SiO2(101) (α-cristobalite, single SiOH: 4.9 nm⁻²), C atom (in a molecule with no bond to the surface; bonded to H, N and C; one of 2 alike) of intact adsorbed pyridine, surface concentration Γ = 0.61 nm⁻² / HSE06 ΔSCF on r2SCAN+rVV10 geometries (remark: not checked against measurements) / core-level C 1s binding-energy shift (relative to C bonded to H, N and C in gaseous pyridine): 0.11 eV
reaction Ir(cod)* → Ir(cyclo[CCH2CH2CHCHCH2CH2CH])* + H* on Ir(111), cod: 1,5-cyclooctadiene / r2SCAN+rVV10//rev-vdW-DF2 (remark: the same calculation in rev-vdW-DF2 missed its lab check) / activation barrier from the adsorbed reactant: 0.57 eV
wurtzite-type AlN with zinc substituted on 25% and zirconium on 25% of the cation sites, fully relaxed Al24Zn12Zr12N48 supercell, one special quasi-random structure / r2SCAN+rVV10 / volume per cation site: 23.70 Å³ / c/a ratio: 1.540 / mean internal parameter u: 0.3939
4H-SiC, Zr on the Si site (Zr_{Si}), 4H polytype, charge 0, on the Si site with 4 C at 1.88 to 1.89 Å, atom: Si with 4 C at 1.88 to 1.93 Å, 4.9 Å from the defect / r2SCAN / Bader charge of Si (ground state): 2.72 e / change in the Bader charge of Si (from the perfect crystal): -0.02 e
substitutionally doped 2H-MoS2 (P63/mmc, Re on Mo, site fraction 12.5%, N_Re = 2.3×10²¹ cm⁻³), periodically doped bulk layered solid, neutral dopants, cell held at the pristine r2SCAN+rVV10 size and shape, no spin-orbit interaction / LAK on r2SCAN+rVV10 geometries (remark: the same calculation in HSE06 missed its lab check; the sampled k-points may miss some valleys) / optical effective mass (undoped host with as many electrons in jellium): 0.832 m_e / unscreened plasma energy (undoped host with as many electrons in jellium): 1.95 eV
zinc-blende BN, N antisite on the B site (N_{B}), lowest formation energy configuration for each q / DD-r2SCAN (remark: not checked against measurements) / relaxation volume (charge 0): 1.8 Å³ / slope of the formation energy with tensile biaxial strain in the (001) plane (charge 0): -72 meV/% / slope of the formation energy with tensile strain under uniaxial stress along [110] (charge 0, minimum over orientations): -138 meV/% / slope of the formation energy with tensile strain under uniaxial stress along [110] (charge 0, maximum over orientations): 65 meV/%
OH-terminated amorphous Ta2O5 (restructured, HF uptake of 0.8 molecules nm⁻²), in-plane supercell area: 1.27 nm2 / r2SCAN+rVV10 (remark: from a provisional projection; one patch of a glass that a learned potential made) / mean ICOHP of the intact back bonds to Ta before the modification (surface O bonded to 1 H of the added atoms): -6.59 eV / mean ICOHP of the intact back bonds to Ta after the modification (surface O bonded to 1 H of the added atoms): -4.24 eV
the (301)[010] symmetric tilt grain boundary in rutile TiO2 / PBEsol (remark: from thin grains and few k-points, so it can be tenths of an eV off; may depend on the cell's size) / computed band gap: 2.01 eV
Zn_Hf near the a-HfO2/a-InGaZn4O7 interface, layer: amorphous HfO2, distance from interface 1: 1.0 Å, bonded atoms: 5 O / HSE06 (remark: one site in one model; the glass itself may hold the carrier; this method missed its lab check) / transition level above valence band of amorphous InGaZn4O7 (0/-2): 1.67 eV / transition level below conduction band of amorphous InGaZn4O7 (0/-2): 0.80 eV / transition level above valence band of amorphous HfO2 (0/-2): 1.40 eV / transition level below conduction band of amorphous HfO2 (0/-2): 4.15 eV
amorphous In-Ga-Zn oxide (In:Ga:Zn = 2:1:1), O atom (of a hydroxyl; neighbours In at 2.24 Å (which has 5 O), In at 2.35 Å (6 O), In at 2.48 Å (4 O); H at 0.968 Å; 0.97 Å from the defect) at interstitial H (charge -1; as a hydroxyl; nearest metals In at 2.7 Å, In at 2.8 Å, In at 2.9 Å, Ga at 2.9 Å and Ga at 2.9 Å) / r2SCAN (remark: not checked against measurements; a learned potential made the glass; metals trap two of the electrons, and in HSE06 such forms are almost never as stable as charge +1; includes a lasting rearrangement of the glass; without the cell's charged background, about 0.2 eV higher per unit of positive charge; with the core hole its sign may differ) / initial-state O 1s binding-energy shift (relative to its element's mean in the defect-free film): 1.02 eV / initial-state O 1s binding-energy shift (relative to the same atom without the defect): 1.46 eV
aqueous cleavage of the Hf-O bond of Hf(OH)3-OTi(OH)3 (a cluster model of doped or mixed HfO2) by H3PO4, plus 3 explicit H2O, etchant conc. 1 M, route beginning with attachment of the incoming group to the metal / ωB97M-V/SMD//B3LYP-D4 (remark: this method missed its lab check; includes the metal's uptake of water; the metal may hold too few waters; forms with a further bridge, which can be much lower, were left out) / Gibbs energy of the reactant complex relative to the separated reactants (25 °C): -79.1 kJ/mol / Gibbs energy of the first transition state relative to the separated reactants (Hf-O forms, 25 °C): -27.6 kJ/mol / Gibbs energy of the first intermediate relative to the separated reactants (with the bond whole and a new group other than water on the metal, 25 °C): -107.3 kJ/mol / Gibbs energy of the second transition state relative to the separated reactants (2 H transfers, 25 °C): -46.9 kJ/mol / Gibbs energy of the second intermediate relative to the separated reactants (with the bond whole and a new group other than water on the metal, 25 °C): -81.9 kJ/mol / Gibbs energy of the third transition state relative to the separated reactants (Hf-O breaks, 25 °C): -21.4 kJ/mol
gaseous Se(SiH3), name: (silyl)selenium / ωB97M-V//ωB97X-D3(BJ) / change in the cation's energy on relaxing from the neutral's geometry: -0.21 eV / change in the anion's energy on relaxing from the neutral's geometry: -0.18 eV
5-atom Sb cluster on a free-standing MoS2 monolayer with 1/16 of the top-layer S atoms removed, lowest-energy geometry found, no chemical reaction with the support / PBEsol (remark: the same calculation in r2SCAN+rVV10 missed its lab check) / binding energy per atom against free atoms (positive if bound): 2.97 eV
clean tungsten (110) surface, reaction Hf(NO3)4 → HfN4O12* (with its ring open) at a full inhibitor layer of (dimethylamino)trimethylsilane (bound by SiMe3(NMe2) → SiC5H14N* + ½ H2; 2.0 per nm²), cell footprint 1.48 nm², gas pressure set to 10 Pa / transition-state theory on r2SCAN+rVV10 (remark: not checked against measurements; an upper limit; the inhibitors move aside, over an unknown barrier; with estimated vibrations) / log10 of the reaction probability per collision (250 °C): 0.0
bare Cu(100) substrate, ordered monolayer of the carboxylic acid C11H5F17O2 (R-COOH → RCOO* + ½ H2, R = 1H,1H,2H,2H-perfluorodecyl) / r2SCAN+rVV10 on rev-vdW-DF2 geometries (remark: this kind of calculation missed its lab check) / packing density with the lowest energy per molecule (out of 2.25, 2.63 and 3.16): 2.25 molecules/nm²
W2C (P-31m), Ag migration by the vacancy mechanism, on W's site, paired with a vacancy of W / r2SCAN / Bader charge of Ag (in the lowest state): 0.15 e / magnetic moment of Ag (in the lowest state): 0.0 μB / relaxation volume (in the lowest state): -2.3 Å³ / shortest Ag-C distance (in the lowest state): 2.24 Å / shortest Ag-W distance (in the lowest state): 2.74 Å
gaseous Ir(CO)(NO), name: carbonyl(nitrosyl)iridium / ωB97M-V//ωB97X-D3(BJ) / Ir 5d share of the orbital emptied by vertical ionization: 75 % / Ir 6s share of the orbital emptied by vertical ionization: 18 % / root-mean-square radius of the orbital emptied by vertical ionization: 1.3 Å
Zr-O bond scission in Zr(OH)3-OSi(OH)3 (Zr silicate cluster model) by H2O2 in water without O-O bond cleavage, plus 3 explicit H2O, etchant conc. 1 M, route beginning with attachment of the incoming group to the metal / ωB97M-V/SMD//B3LYP-D4 (remark: this method missed its lab check; the metal has fewer neighbors than in many solids, so may react far more easily than its film; the metal may hold too few waters; ωB97M-V's barriers on metals are below measured ones; forms with a further bridge, which can be much lower, were left out) / Gibbs energy barrier at 25 °C (largest rise from the reactants or any minimum reached first): 45.3 kJ/mol / log10 of the Eyring rate per bond in s⁻¹ (25 °C, 1 mol/L of etchant): 4.9
the reaction Ru(dmpd)2* + H* → Ru(dmpd)* + Hdmpd* on Ru(10-15), Hdmpd: 2,4-dimethyl-1,3-pentadiene, dmpd: 2,4-dimethylpentadienyl / RPBE//rev-vdW-DF2 (remark: this method puts whole depositions too far uphill) / reaction energy (each species adsorbed separately): -2.38 eV
slab of hexagonal wurtzite GaN(0001) in contact on both sides with the N-terminated surface of short-circuited WN(0001) electrodes, monodomain ferroelectric 8 cation layers thick, NiAs-type WN constrained to its in-plane lattice, abrupt interfaces / PBEsol with a finer k-mesh on r2SCAN+rVV10 geometries (remark: the same calculation in HSE06 missed its lab check; an electrode reconstructed; in GaN, electron barriers came out too high and hole barriers too low) / electron barrier (interface that the polarization points away from): 1.23 eV / electron barrier (interface that the polarization points toward): 1.32 eV / hole barrier (interface that the polarization points away from): 0.69 eV / hole barrier (interface that the polarization points toward): 0.60 eV
AlHI(ads) → AlH(ads) + I(ads) on CoAl(110) with mixed Al/Co termination / harmonic transition-state theory on optB88-vdW//rev-vdW-DF2 (remark: the same calculation in rev-vdW-DF2 missed its lab check on barriers) / log10 of the forward rate constant in s⁻¹ (200 °C): 6.2 / log10 of the forward rate constant in s⁻¹ (300 °C): 7.3 / log10 of the forward rate constant in s⁻¹ (400 °C): 8.0 / log10 of the backward rate constant in s⁻¹ (300 °C, per site at unit coverages): 6.9
post-reaction complex of the gas-phase protolysis Ni(CH2CHCH2)2 + HCl → Ni(CH2CHCH2)Cl + CH3CHCH2, spin-zero state / PBE0-D3(BJ)//ωB97X-D3(BJ) (remark: not checked against measurements) / enthalpy at 298 K relative to the separated reactants: -109.0 kJ/mol
gas-phase ion-pair formation e⁻ + AcOMe → CH3OCO⁺ + CH3⁻ + e⁻, parent molecule: methyl acetate / B2GP-PLYP-D3(BJ)//ωB97X-D3(BJ) (remark: not checked against measurements) / thermochemical threshold energy at 0 K: 11.28 eV
amorphous WO3 with 4.1 OH/nm² (model of the native oxide on W), reaction O-[C4H13NSi]* + MoO2Cl2 → O-MoOCl2(O[C4H13NSi])* at a full inhibitor layer of bis(dimethylamino)dimethylsilane (bound by SiMe2(NMe2)2 + 2 H* → SiC4H13N* + C2H7N; 2.0 per nm²), less one molecule per cell,, 1.46 nm² periodic slab model / rev-vdW-DF2//r2SCAN+rVV10 (remark: not checked against measurements; one patch of a glass that a learned potential made) / transition-state energy (relative to the separated reactants): 0.60 eV / activation barrier (from the adsorbed state): 1.74 eV / reaction energy (from the separated reactants to the adsorbed products): -0.08 eV
clean m-HfO2(001), surface Hf atom (bonded to 5 O, and to O of the adsorbate; 0.9 Å below the adsorbate-free surface's top heavy atom) beside reacted acetic acid (split into C2H3O (on Hf and O) and OH (on Hf)), surface concentration Γ = 0.95 nm⁻² / r2SCAN ΔSCF on r2SCAN+rVV10 geometries (remark: its lab check passed, but had no case like this; the surface is metastable, as it has a lower form; its calibration, in a metal, may not carry over; other products may be lower; less sure for a transition metal in a compound) / core-level Hf 4f7/2 binding energy (from the vacuum level of the adsorbate-free surface, calibrated to one measured line): 22.00 eV
oxygen vacancy with 2 incorporated hydrogen atoms near the interface of amorphous HfO2 on amorphous In3GaZn2O8, a-In3GaZn2O8 side of interface 1, d = 0.5 Å / HSE06 (remark: one site in one model; a lower structure may be missing; the passivant doesn't stay bonded at the defect; a nearby site is lower; a lower state of another sort isn't counted; includes a wider rearrangement of the stack; not checked against measurements) / binding energy (positive if bound) relative to 2 separate atoms of interstitial H 6.3 Å into the amorphous In3GaZn2O8 (Fermi level at the VBM of amorphous In3GaZn2O8): -1.53 eV / binding energy (positive if bound) relative to 2 separate atoms of interstitial H 6.3 Å into the amorphous In3GaZn2O8 (Fermi level at mid-gap of amorphous In3GaZn2O8): -1.53 eV
gaseous Rh(EtCp)2⁻, triplet, anion of: bis(ethylcyclopentadienyl)rhodium / ωB97M-V//ωB97X-D3(BJ) (remark: a ground state's spin is unsure) / electronic energy of the singlet relative to the triplet: 0.17 eV
AsGaIn≡As• centre near the interface of Al2O3 on As-terminated In0.5Ga0.5As(001), 1.3 Å into the In0.5Ga0.5As from interface 1, the upper As-terminated (001) face of In0.5Ga0.5As against Al2O3, total charge 0, reaction: As-H + H2O → As-OH + H2 / HSE06 (remark: one path at one site in one model; an end point may not be fully relaxed; not checked against measurements) / reaction energy (final less initial state): 0.56 eV
electron-impact dissociative attachment of TaO2Cl gas forming TaO2 and Cl⁻ / CCSD(T)//ωB97X-D3(BJ) (remark: not checked against measurements) / thermochemical threshold energy at 0 K: 1.02 eV
amorphous Al2O3 film surface with an areal OH density of 7.2/nm², WF6 adsorbed on a full inhibitor layer of bis(dimethylamino)dimethylsilane (bound by SiMe2(NMe2)2 + H* → SiC4H12N* + C2H7N; 1.8 per nm²), less one molecule per cell,, 1.11 nm² periodic slab model / transition-state theory on r2SCAN+rVV10 (remark: not checked against measurements; one patch of a glass that a learned potential made; the slab has a lower form; with estimated vibrations) / Arrhenius activation energy of molecular desorption (400 °C): 1.03 eV / log10 of the prefactor of molecular desorption in s⁻¹ (400 °C): 17.7 / log10 of the rate constant of molecular desorption in s⁻¹ (250 °C): 7.7 / log10 of the rate constant of molecular desorption in s⁻¹ (400 °C): 10.0 / log10 of the rate constant of molecular desorption in s⁻¹ (550 °C): 11.4
gaseous RuCpMe, name: (cyclopentadienyl)(methyl)ruthenium / ωB97X-D3(BJ) / shortest Ru-C distance (center to ligand): 2.049 Å / longest Ru-C distance (center to ligand): 2.223 Å / C-Ru-Cp angle: 140 degrees
wurtzite-type GaN with lutetium substituted on 16.7% of the cation sites, (0001) film, ε_xx = ε_yy = -1%, single SQS cell (Ga40Lu8N48) / LDA (remark: the same calculation in HSE06 missed its lab check) / computed band gap (counting any defect levels): 2.31 eV